Computed values

the reactant complex of the gas-phase oxidative addition Ru(acac)2(CO) + HCl → RuH(acac)2Cl(CO), singlet; acac: acetylacetonate
functional: ωB97X-D3(BJ)
Cl-H distance (bond that the reaction breaks): 1.29 Å
Cl-H Mayer bond order (bond that the reaction breaks): 0.93
Ru-Cl distance (bond that the reaction forms): 2.46 Å
Ru-Cl Mayer bond order (bond that the reaction forms): 0.46
Ru-H distance (bond that the reaction forms): 2.77 Å
Ru-H Mayer bond order (bond that the reaction forms): 0.00